compound & space group & system & theory & cell volume per atom [Å^3/atom] \\
\hline
ordered Sn$_{0.45}$Ge$_{0.15}$Si$_{0.4}$ & C2 & uniaxial strain ε = +1% along [001] & PBEsol & 26.6 \\
Au$_3$Nb & Pmmn & - & HSE06 & 17.2 \\
BaBi$_4$Cd$_4$S$_2$Sr$_3$ & Amm2 & P = 3 GPa & PET-OMAD-S (machine-learned potential) & 29.0 \\
HgPb$_4$Te$_5$ & C2/m & - & HSE06 & 33.4 \\